Computed values

At the PBEsol level, the Ga_Si defect (6-fold site) in Si7Zr10 in P-31m (1 out of 21) shows a ΔE_sub of 1.00 eV.